First-principles data

According to our DFT code (r²SCAN), a charge-neutral OV centre with a single back-site germanium in 3C-SiC has a zero-phonon line of 1.435 eV, a Huang-Rhys factor S of 2.01 and a radiative lifetime of 21.1 ns. According to HSE, 3R-AgScO2 has a formation energy of -2.39 eV per atom. At the r²SCAN+rVV10 level, YInF6 (Amm2) shows a density of 5.87 g/cm³ and a cohesive energy of 5.18 eV/atom. At the VASP (PBEsol, Makov-Payne) level, three-coordinate oxygen vacancy neighboring yttrium in HfO2 at a relative chemical potential Δμ(O) of −3 eV shows a depth of the first electron of 1.30 eV, a relaxation energy of the first electron of 1.02 eV, a correlation energy U of 0.713 eV and a binding energy of 0.765 eV. At the HSE06+D3 level, aluminum oxybromide (Pmmn) shows a magnetic moment of 0.00 μB per atom. At the r²SCAN+rVV10 level, a (10-10)-oriented surface of theta-tantalum nitride shows a surface energy of 3.43 J/m². At the RPBE level, Os/Co/Rh(111) at 80 °C and 10000 Pa shows a lowest exchange energy with the second layer of -0.08 eV, a barrier of O + H of 1.63 eV and a barrier of OH + H of 0.87 eV. At the r²SCAN level, YZrNi2 (Pmn21) shows a formation energy of -0.40 eV per atom. At the r²SCAN level, Ag3PSe4 (Pmn21) shows a volume of 24.4 Å³ per atom. At the r²SCAN level, Lu2OF4 (Pmma) shows a volume of 15.9 Å³ per atom. According to HSE, Tl2ZnF4 (I4/mmm) has a calculated least direct gap of 4.79 eV. According to r²SCAN+rVV10, thallium cadmium chloride (Cmcm) has a calculated band gap of 3.86 eV. At the r²SCAN level, Ni9Sb4As6 (P21/m) shows a density of 8.04 g/cm³, an energy above competing phases of 41 meV/atom, a cohesive energy of 3.88 eV/atom and a states at Fermi level of 0.48 per eV per atom. According to r²SCAN+rVV10, the (111) surface of Zr2ReCu (Fm-3m) (another cut) has a surface energy of 2.22 J/m². According to r²SCAN, Zr2Pd2P3 (R-3m) has a volume of 17.3 Å³ per atom. According to the study of a defect (r²SCAN+rVV10, against HSE06's band edges), a H interstitial (H_{i}) in SrSn3S4 (Cm) has a defect's formation energy in mid-gap, under the growth that favours it of 1.68 eV. At the r²SCAN level, NdMg5Ni (Cmcm) shows a formation energy of -0.13 eV per atom. According to r²SCAN, Ho3Ni3C2 (Imm2) (remark: 4f moments left out) has a magnetic moment of 0.00 μB per atom. According to GGA-PBE, CeZrRe3Os (P-3m1) has a density of 14.94 g/cm³, a cohesive energy of 7.34 eV/atom and a states at Fermi level of 1.04 per eV per atom. According to r²SCAN+rVV10, MgSnI4 (P-31m) has a density of 4.79 g/cm³, an energy above competing phases of 11 meV/atom and a cohesive energy of 2.71 eV/atom. According to the study of a defect (r²SCAN, against HSE06's band edges), N substituting for O (NO) in magnesium orthogermanate (Fd-3m) has a defect's formation energy in mid-gap, under the growth that favours it of 3.15 eV. At the GGA-PBE level, the (210) surface of IrAuBe2 (Fm-3m) shows a surface energy of 1.60 J/m². At the r²SCAN level, Zn2ThGe4O12 (R-3) shows a formation energy of -2.15 eV per atom. According to r²SCAN+D4, copper aluminum ditelluride (P-4m2) has a volume of 26.6 Å³ per atom.